Simulation summary

mBEEF gives AlY$_{4}$Mg$_{3}$ in P4/mmm a DOS within ~0.2 eV of E$_{F}$ of 0.831 states/eV per atom. PBEsol predicts that K3ClBr2 in P-3m1 (at 0.5 GPa) has a V/N of 32.6 Å^3/atom. r²SCAN+rVV10 predicts that PoGa$_{2}$S$_{4}$ in I4/m (ε$_{biax}$ = +2.4% in the (001) plane) has a V/N of 24.8 Å^3/atom. LDA predicts that PtTaHfSe$_{6}$ in P3m1 has a calculated energy gap of 0.00 eV. HSE06+BSE predicts that CuK$_{2}$RbSe$_{2}$ in I4/mmm has a median of the energy distribution of optical transitions of 4.876 eV. HSEsol gives Ga$_{2}$PdNiTi$_{2}$ in P-6m2 (P = 12 GPa) a DOS within ~0.2 eV of E$_{F}$ of 0.424 states/eV per atom. r²SCAN gives SnCo$_{2}$LaSi in I4mm (cell parameters taken from LaCo$_{2}$SiGe) a minimum optical phonon frequency ω$_{min}$ at the Γ point (imaginary modes negative) of 147.9 cm-1. HSE06+D3(BJ) gives ScAs$_{3}$Te$_{6}$ in R3m a bulk modulus B$_{0}$ of 51 GPa. r²SCAN gives Ga$_{2}$La$_{3}$ in I4/mmm (ε$_{biax}$ = +3% in the (001) plane) (remark: doubtful) a maximum first-shell La–neighbour separation r$_{max}$ of 3.974 angstrom. HSE12 predicts that SnGe$_{2}$Te$_{6}$ in C2/c has a calculated energy gap of 1.35 eV. PBEsol gives Co$_{2}$NiFeGe$_{8}$ in Immm a V/N of 16.4 Å^3/atom. mTASK gives KGeNO in Pmmn a calculated smallest valence-to-conduction band gap at the same k-point of 2.994 eV. SCAN+rVV10 gives ordered Mg$_{0.5}$Zn$_{0.5}$O in P-3m1 (P = 10 GPa) a V/N of 9.0 Å^3/atom. rigid-ion Morse (force field) predicts that ZrTiSi2O8 in I-4m2 has a V/N of 10.6 Å^3/atom. N12 predicts that Sn$_{6}$STe$_{5}$ in P-3m1 (ε$_{biax}$ = -4.5% in the (10-10) plane) has an avg. in-plane stress (+ = tension) of -3.026 GPa. PBEsol predicts that InPO$_{4}$ in I4$_{1}$/amd has a static ε$_{r}$ of 9.7.